DFT results

[LDA] rhombohedral CNZr₃ in R-3, No. 148: near-Fermi-level density of states (DOS, window half-width ≈ 0.2 eV) = 0.739 states/eV per atom
[HISS] tetragonal Fe₄Ir in I4/m, No. 87, +3% axial strain in the [110] direction: near-Fermi-level density of states (DOS, window half-width ≈ 0.2 eV) = 0.272 states/eV per atom, spin polarisation of the electronic states near the Fermi level = -29.10 %, maximum spin magnetic moment on a single atom = 3.302 Bohr magnetons, strain energy E_s = -34.05 meV/atom, axial stress under uniaxial loading (tensile positive) = -0.889 GPa
[OFR2] tetragonal Co₂CuNb in P4/mmm, No. 123, in the NbRh₂Cu lattice: near-Fermi-level density of states (DOS, window half-width ≈ 0.2 eV) = 0.279 states/eV per atom, average v_F = 3.353 10⁵ m/s, maximum spin magnetic moment on a single atom = 0.000 Bohr magnetons
[BEEF-vdW] tetragonal Ge₂NbSb₂Zr in P4mm, No. 99: near-Fermi-level density of states (DOS, window half-width ≈ 0.2 eV) = 0.302 states/eV per atom
[OFR2] trigonal Al₄N₃P in P3m1, No. 156, external pressure of 9 GPa: near-Fermi-level density of states (DOS, window half-width ≈ 0.2 eV) = 0.053 states/eV per atom
[GGA-PBEsol] tetragonal Hf₄InRh in P4/mmm, No. 123, (001)-plane biaxial strain: -2.4%: near-Fermi-level density of states (DOS, window half-width ≈ 0.2 eV) = 0.757 states/eV per atom, strain energy E_s = 8.552 meV/atom, direction-averaged in-plane stress σ_ip (positive for tension) = -2.510 GPa
[HSE06+D3(BJ)] rhombohedral Pd₃S₅Se in R3, No. 146: near-Fermi-level density of states (DOS, window half-width ≈ 0.2 eV) = 0.215 states/eV per atom
[WC] tetragonal AlCoCu in I4mm, No. 107, -3.6% axial strain in the [110] direction: near-Fermi-level density of states (DOS, window half-width ≈ 0.2 eV) = 0.550 states/eV per atom, average v_F = 3.538 10⁵ m/s
[WC] hexagonal InPd₂Sr in P6₃/mmc, No. 194, +1% axial strain in the [11-20] direction: near-Fermi-level density of states (DOS, window half-width ≈ 0.2 eV) = 0.487 states/eV per atom
[r²SCAN] Co3Ag2Ni in C2/m: near-Fermi-level density of states (DOS, window half-width ≈ 0.2 eV) = 0.774 states/eV per atom, spin polarisation of the electronic states near the Fermi level = -63.77 %, maximum spin magnetic moment on a single atom = 1.946 Bohr magnetons
[GGA-PBEsol] tetragonal HfTiZn in P4/nmm, No. 129: near-Fermi-level density of states (DOS, window half-width ≈ 0.2 eV) = 0.966 states/eV per atom, VRH shear modulus G = 57.04 GPa, isotropic Young's modulus in the Voigt–Reuss–Hill (VRH) scheme = 147.7 GPa, C11 = 181.0 GPa, C12 = 70.30 GPa, C13 = 105.9 GPa
[GGA-PBEsol] Ag3PdCu2Sn2 in Amm2: near-Fermi-level density of states (DOS, window half-width ≈ 0.2 eV) = 0.338 states/eV per atom
[LDA] tetragonal NbTaW₆ in P4/mmm, No. 123 (remark: doubtful: the k-mesh, or the interpolation on it, may be too coarse): near-Fermi-level density of states (DOS, window half-width ≈ 0.2 eV) = 0.384 states/eV per atom
[HISS] orthorhombic Au₄Ca₂GaIn₂Zn in C222, No. 21: near-Fermi-level density of states (DOS, window half-width ≈ 0.2 eV) = 0.379 states/eV per atom
[LDA] trigonal CNbSnTi in P-3m1, No. 164: near-Fermi-level density of states (DOS, window half-width ≈ 0.2 eV) = 0.458 states/eV per atom
[HSE12] tetragonal Cu₂LiY₃ in P4/mmm, No. 123, in the Y₃PdCu₂ lattice: near-Fermi-level density of states (DOS, window half-width ≈ 0.2 eV) = 0.446 states/eV per atom
[GGA-PBEsol] Sr2RuAlO6 in Fm-3m (remark: not the ground state): near-Fermi-level density of states (DOS, window half-width ≈ 0.2 eV) = 0.332 states/eV per atom, spin polarisation of the electronic states near the Fermi level = 10.10 %, VRH shear modulus G = 105.3 GPa, isotropic Young's modulus in the Voigt–Reuss–Hill (VRH) scheme = 263.5 GPa, C11 = 304.1 GPa, C12 = 112.2 GPa
[r2SCAN-L] Zn7Al in Fm-3m: near-Fermi-level density of states (DOS, window half-width ≈ 0.2 eV) = 0.277 states/eV per atom
[r2SCAN+rVV10] tetragonal Al₂CuZr₂ in P4/mbm, No. 127, in the Zr₂AuAl₂ lattice: near-Fermi-level density of states (DOS, window half-width ≈ 0.2 eV) = 0.432 states/eV per atom
[GFN1-xTB (tight binding)] 1T-S₂Ti in P-3m1, No. 164, -2% axial strain in the [11-20] direction (remark: doubtful: it relaxed to a cell whose proportions differ from the given one's by over 8%): near-Fermi-level density of states (DOS, window half-width ≈ 0.2 eV) = 1.637 states/eV per atom, average v_F = 0.491 10⁵ m/s, strain energy E_s = 2.197 meV/atom, axial stress under uniaxial loading (tensile positive) = -2.019 GPa
[HSE12] orthorhombic CrIrTe in Cmcm, No. 63: near-Fermi-level density of states (DOS, window half-width ≈ 0.2 eV) = 0.180 states/eV per atom
[GGA-PBEsol] monoclinic Ba₂In₃Mg in Cm, No. 8, +1.5% equibiaxial strain in (001), other strain components zero: near-Fermi-level density of states (DOS, window half-width ≈ 0.2 eV) = 0.579 states/eV per atom, strain energy E_s = 3.611 meV/atom, direction-averaged in-plane stress σ_ip (positive for tension) = 1.145 GPa
[HSE] tetragonal Cu₂VZn₃ in P4/mmm, No. 123: near-Fermi-level density of states (DOS, window half-width ≈ 0.2 eV) = 0.296 states/eV per atom
[r²SCAN] Pd5Zn in P-62m: near-Fermi-level density of states (DOS, window half-width ≈ 0.2 eV) = 1.328 states/eV per atom, Drude ħω_p (rms average over x, y and z) = 3.620 eV, ω_p (basal plane) = 3.921 eV, c-axis unscreened plasma energy = 2.924 eV, (ρλ)_avg over directions = 13.43 10⁻¹⁶ Ω m², ρ_0λ within the basal plane = 11.46 10⁻¹⁶ Ω m²